We ran r²SCAN+D3(BJ) on S6 Sn1 Ti1 Zr1 (space group P3m1) and found that its E_form is -1.33 eV atom⁻¹.

When As1 Li2 Ni4 P3 (space group Amm2) is calculated with DFT (LDA) (remark: doubtful: it includes the strain energy of another functional's geometry), the E_form is -0.61 eV atom⁻¹.

We ran DFT (LDA) on Br6 Cd1 In1 Tl1 (space group P312) (remark: doubtful: it relaxed to a cell whose proportions differ from the given one's by over 8%) and found that its E_form is -1.29 eV atom⁻¹.

When Ba1 In2 Mg1 (space group Fm-3m) is calculated with SevenNet-0 (machine-learned potential), the E_form is -0.26 eV atom⁻¹.

We ran AM05 on Ag1 Mg1 Sc2 (space group Fm-3m) and found that its E_form is -0.13 eV atom⁻¹.

We ran DFT (PBEsol) on SnSiGe2 (space group C2/m) and found that its E_form is 0.06 eV atom⁻¹.

When In3Ga2P3Sb2 (space group R3m) is calculated with DFT (LDA) (remark: doubtful: it includes the strain energy of another functional's geometry), the E_form is -0.12 eV atom⁻¹.

We ran MS-B86bl on Ag1 In1 Mg1 Pd1 (space group F-43m) and found that its E_form is -0.46 eV atom⁻¹.

When C1 W1 Zr1 (space group P-62m) is calculated with PET-OMat-S (machine-learned potential), the E_form is 0.07 eV atom⁻¹.

When Hf1 Pd1 Pt1 Y1 (space group F-43m) is calculated with hybrid DFT (HSE06), the E_form is -0.97 eV atom⁻¹.

When Ga2 Zn1 Zr1 (space group P4/mmm) is calculated with SevenNet-l3i5 (machine-learned potential), the E_form is -0.50 eV atom⁻¹.

When Ag1 Ca1 Pd2 Pt2 (space group Imm2) is calculated with DFT (r2SCAN), the E_form is -0.50 eV atom⁻¹.